{"formula": "a-In-Ga-O (cation ratio In:Ga = 1:5)", "case": "metal with a share of the trapped electrons at an O vacancy (charge 0)", "xc": "LAK ΔSCF on r²SCAN geometries", "remark": "not checked against measurements; a learned potential made the glass; some sites include a lasting rearrangement of the glass", "ΔEB(In 3d) relative to the In average in the defect-free film (mean of 11 sites where the atom is In) [eV]": -0.34, "lowest In 3d chemical shift from the mean indium binding energy in the defect-free film (11 sites where the atom is indium) [eV]": -0.71, "shift in In 3d core-electron binding energy (ΔCEBE) from the In average of the film without defects, maximum of 11 indium sites [eV]": 0.02, "1-sigma scatter of the In 3d core-electron binding energy shift (ΔCEBE) across 11 sites where the atom concerned is indium [eV]": 0.25, "site-averaged In 3d CLS in 4-fold oxygen coordination (7 sites, site BE minus mean In BE in the defect-free film) [eV]": -0.33, "site-averaged In 3d CLS in 5-fold oxygen coordination (3 sites, site BE minus mean In BE in the defect-free film) [eV]": -0.49}
{"formula": "second transition state in the aqueous oxidation of the Si-Si bond of SiF3-SiH3 (a cluster model of silicon) by H2SO5", "case": "3 further explicit waters, etchant at 1 mol/L, its parts already together, multistep oxidation; at this point: Si-O forms, Si-Si breaks, O-O breaks and H transfer", "xc": "ωB97M-V/SMD//B3LYP-D4", "Wiberg bond index (WBI) for the Si-Si bond to the departing group": 0.71, "intrinsic atomic orbital partial charge on the central silicon atom [e]": 1.71, "IAO charge on the leaving Si [e]": 0.35}
{"formula": "ferroelectric Pca2_1 Hf0.5Zr0.5O2(001) film sandwiched between Mo(110) electrodes under short-circuit conditions", "case": "8 cation planes thick, ordered alloy, bcc Mo strained to fit the film, abrupt single-domain model, polarization counted from cubic fluorite, with Mo in place of all the outermost cations and 1 O added for each outermost cation at its top interface, polarized away from the top interface", "xc": "RPBE on r²SCAN+rVV10 geometries", "remark": "not checked against measurements; sensitive to spin; the film became distorted at an interface", "out-of-plane electric field E_film (negative if opposed to the polarization P) [MV/cm]": -6.6}
{"formula": "Ta", "sg": "Im-3m", "case": "randomly distributed substitutional Pd on Ta sites, 12.0 per 100 lattice sites", "xc": "r²SCAN on PBEsol geometries", "approximate relative contribution of tantalum to the PDOS at EF [%]": 93, "approximate relative contribution of palladium to the PDOS at EF [%]": 7}
{"formula": "Hf/N-terminated HfN(100) with adsorbed (CH3)3CNH2", "xc": "optB88-vdW//rev-vdW-DF2", "remark": "the same calculation in rev-vdW-DF2 missed its lab check on binding energies", "Gibbs adsorption energy within the harmonic approximation at 200 °C and 10 Pa [eV]": -0.10, "Gibbs adsorption energy within the harmonic approximation at 300 °C and 10 Pa [eV]": 0.15, "Gibbs adsorption energy within the harmonic approximation at 400 °C and 10 Pa [eV]": 0.41}
{"formula": "a-In-Zn-O (cation ratio In:Zn = 1:3)", "case": "O atom (bonded to 1 In and 3 Zn; to 3 Zn without the defect; 2.45 Å from the defect) at interstitial H (charge -1; as H on metal; nearest metals Zn at 1.6 Å, Zn at 1.7 Å, Zn at 2.8 Å, Zn at 3.1 Å and Zn at 3.2 Å)", "xc": "HSE06 on r²SCAN geometries", "remark": "such values missed their lab check; a learned potential made the glass; usually not the lowest form at this charge; includes a lasting rearrangement of the glass", "oxygen-17 quadrupolar coupling C_Q [MHz]": 2.54}
{"formula": "a-InGaZnO (In:Ga:Zn = 4:1:1)", "case": "In atom (neighbours O at 2.04, 2.09, 2.15 and 2.16 Å; H at 1.86 Å; nearest metal Ga at 3.15 Å; 1.86 Å from the defect) at interstitial H (charge -1; as H on metal; nearest metals In at 1.9 Å, In at 2.0 Å, In at 2.7 Å, In at 2.9 Å and In at 3.5 Å)", "xc": "HSE06 ΔSCF on r²SCAN geometries", "remark": "not checked against measurements; a learned potential made the glass; usually not the lowest form at this charge; without the cell's charged background, about 0.2 eV higher per unit of positive charge", "EB(In 3d) − ⟨EB(In 3d, defect-free film)⟩ [eV]": -0.06}
{"formula": "unmodified nickel (111)", "case": "ordered monolayer of the carboxylic acid C7H5F9O2 (R-COOH → RCOO* + ½ H2, R = 1H,1H,2H,2H-perfluorohexyl), 2.75 molecules per nm², 1 per cell", "xc": "rev-vdW-DF2", "remark": "this kind of calculation missed its lab check", "monolayer height, measured from the uncoated surface's highest atom to the molecules' highest atom with H omitted [Å]": 9.2}
{"formula": "amorphous HfO2 slab, bare before O was replaced by 2 Br at 2.5 per nm²", "case": "recoil ejection of HfBr from the surface, kick along the outward normal to the group HfBr as a whole with ligands that it shared with its neighbours, which has 3 Hf-O, 3 Hf-Br and 1 Br-Hf bonds to the surface and whose Hf lies 1.62 Å below the highest atom, 1.19 nm² cell at 0 K, one trajectory after a recoil of 20.29 eV", "xc": "r²SCAN molecular dynamics", "remark": "a learned potential made the glass", "angle of departure from the surface normal as the recoiling HfBr4 comes clear [deg]": 13, "lateral KE of the ejected HfBr4 as it comes clear [eV]": 0.15, "internal kinetic energy of HfBr4 at the moment of escape [eV]": 3.26, "kinetic energy of the substrate when the HfBr4 group clears the surface [eV]": 2.05, "Δr_max of the slab atoms as the ejected HfBr4 comes clear [Å]": 2.48}
{"formula": "aqueous Sc–O cleavage intermediate of ScCl2(H2O)-OSc(OH)2(H2O) (cluster model for Sc2O3) with HF as the attacking reagent", "case": "3 further explicit waters, etchant at 1 mol/L, a path on which the metal first binds the new group; at this point: with the bond whole and a new group other than water on the metal", "xc": "ωB97M-V/SMD//B3LYP-D4", "Wiberg bond order between the central Sc and the leaving O": 0.44, "intrinsic atomic orbital partial charge on the central scandium atom [e]": 1.18, "IAO charge on the leaving O [e]": -0.82, "Sc-F Wiberg bond order (new bond)": 0.64}
{"formula": "clean Ge(100)-p(2×2) with buckled dimers", "case": "etch step (*Ge)2(*GeI)GeI → the surface without it + GeI2(g) (GeI2 leaving, with its neighbour's I; once the site has reacted with 1 I2), 1.28 nm² cell", "xc": "rev-vdW-DF2//r²SCAN+rVV10", "remark": "r2SCAN+rVV10 missed its lab check on barriers; a structure isn't fully relaxed; for the first to leave a perfect terrace; the products lie above the transition state; the saddle covers only part of the step", "Ea [eV]": 1.31}
{"formula": "Si vacancy defect near the (001) Si/Al2O3 interface", "case": "0.4 Å into the Si from interface 2, the lower (001) face of Si against Al2O3, at a site bonded to 2 O + 2 Si", "xc": "HSE06", "remark": "one site in one model; this method missed its lab check", "isotropic 29Si hyperfine parameter at the most spin-polarized atom in charge state -1 [MHz]": -239.6}
{"formula": "regular Si-Si bond + F, near the SiO2/Si0.25Ge0.75(001) interface (Si0.25Ge0.75 relaxed)", "case": "0.7 Å into the Si0.25Ge0.75 from interface 2", "xc": "r²SCAN", "remark": "one site in one model; not checked against measurements", "energy released on binding a free F atom, with the defect in charge state 0 both before and after [eV]": 3.85}
{"formula": "β-Si3N4 (0001) facet functionalized with NH2 at 6.0/nm² and NH at 6.0/nm²", "case": "C atom (in a molecule with no bond to the surface; bonded to 3 H and C) of intact adsorbed BuOH, coverage 0.67 per nm²", "xc": "r²SCAN on r²SCAN+rVV10 geometries", "ground-state Bader charge of C [e]": 0.03, "q_Bader(C) with the core hole (hole charge included) [e]": -1.12, "Bader electrons gained by the adsorbate upon core-hole creation (overestimates the charge transfer)": 0.06}
{"formula": "rock-salt MgO", "case": "Mg-site Au, net spin 1 μB at charge +2 and 2 μB at charge +1", "xc": "DD-r²SCAN + one-dimensional multiphonon theory with HSE06 coupling", "remark": "the spin is unsure; a lower electronic state was found; from an extrapolated curve; other routes probably dominate; such values missed their lab check badly, and real capture can be far faster", "hole capture cross-section σp at room temperature via direct multiphonon emission, defect charge q = +1 before capture [cm²]": 1.4e-22}
{"formula": "gaseous AlCl2(NH3)", "case": "name: amminedichloroaluminium", "xc": "G0W0@ωB97X-D3(BJ)//ωB97X-D3(BJ)", "remark": "not checked against measurements", "binding energy of occupied level 7, counted from the highest, with levels of like energy grouped [eV]": 15.9, "binding energy of occupied level 8, counted from the highest, with levels of like energy grouped [eV]": 19.2, "binding energy of occupied level 9, counted from the highest, with levels of like energy grouped [eV]": 24.2, "binding energy of occupied level 10, counted from the highest, with levels of like energy grouped [eV]": 30.4}
{"formula": "a Ga vacancy with added 2 H near the interface of amorphous Al2O3 on amorphous InGaZnO4", "case": "2.2 Å into the amorphous InGaZnO4 from interface 1", "xc": "HSE06", "remark": "one site in one model; this method missed its lab check", "isotropic 17O hyperfine parameter at the most spin-polarized atom in charge state +3 [MHz]": -40.0}
{"formula": "Ir(111) (clean)", "case": "band of the rock of CH2 bonded to C and Ir (mixed with the rock of CH3 bonded to C; one mode per cell) at the reacting site after the step ZnEt2 → ZnEt* + Et*, 1.0 nm² cell", "xc": "r²SCAN+rVV10", "remark": "not checked against measurements; noisy force constants; the product may have lower forms", "IR intensity per cell with the field normal to the surface [km/mol]": 0.0}
{"formula": "the aqueous cleavage of the Si-O bond of Si(OSi(OH)3)2(OH)-OSi(OH)3 (a cluster model of SiO2) by water (helped by H3PO4)", "case": "3 further explicit waters, etchant at 1 mol/L, associative path", "xc": "ωB97M-V/SMD//B3LYP-D4", "remark": "this method missed its lab check", "overall free-energy barrier ΔG‡ (25 °C, largest climb from the reactants or any earlier minimum) [kJ mol⁻¹]": 80.6, "common logarithm of the transition-state theory (TST) rate per bond per second in 1 molar etchant at 25 °C": -1.3, "decimal logarithm of the second-order Eyring rate coefficient per bond in dm³ mol⁻¹ s⁻¹ at 25 °C and infinite dilution": -1.3}
{"formula": "BN", "sg": "F-43m", "case": "Se on N's site", "xc": "HSE06", "remark": "a further charge may be stable; this method missed its lab check", "most positive thermodynamically stable charge state [e]": 1, "minimum stable charge q_min [e]": 0.00}
{"formula": "polar Pca2₁ phase of HfO2 with 6.25 cat.% Y and compensating vacancies on 1.56% of O sites", "case": "clamped to the polar phase's (001) plane at 0% biaxial strain, in its own lowest orientation, one quasi-random Hf30Y2O63 cell", "xc": "r²SCAN+rVV10", "remark": "not checked against measurements", "smallest pseudocubic lattice constant [Å]": 5.034, "intermediate axis length of the pseudocubic unit cell [Å]": 5.073, "maximum pseudocubic lattice parameter [Å]": 5.245}
{"formula": "bare Pd(111)", "case": "N atom (in C6H18N3Si; bonded to 2 C and Si, and to Pd of the surface; one of 2 alike) of reacted SiH(NMe2)3 (split into C6H18N3Si (on Pd) and H (on Pd)), coverage 0.95 per nm²", "xc": "r²SCAN ΔSCF on r²SCAN+rVV10 geometries", "remark": "its lab check passed, but had no case like this; other products may be lower", "EB(N 1s) (EF = 0, calibrated to one experimental line) [eV]": 398.62}
{"formula": "HfSiO4", "sg": "I41/amd", "case": "defect pair of Hf-site La and O-site F, charge -1, spin 1/2, about Cs symmetry, nucleus: Si with 3 O at 1.64 to 1.65 Å and 1 F at 1.85 Å, with the most spin", "xc": "DD-PBE0 on HSE06 geometries", "remark": "this charge is never the stable one; the isotropic part lacks core polarization", "Fermi-contact hyperfine coupling a for silicon-29 [MHz]": -623, "silicon-29 dipolar hyperfine coupling constant (A∥ − A_iso)/2 [MHz]": -39.4}
{"formula": "hydroxylated α-cristobalite SiO2(101) with 4.9 single silanols per nm²", "case": "reaction O-Zr(NMe2)3* + O3 → O-Zr(NMe2)2(NMeCH2-OOOH)* (oxidant's insertion; following O-H* + Zr(NMe2)4 → O-Zr(NMe2)3* + HNMe2; the grafted Zr is bonded to one O and one OH of the surface), 1.63 nm² cell", "xc": "HSE06-D3(BJ)//r²SCAN+rVV10", "remark": "not checked against measurements; other bonds change too; the starting surface has a lower form", "reaction energy ΔE, separated reactants → product [eV]": -2.56}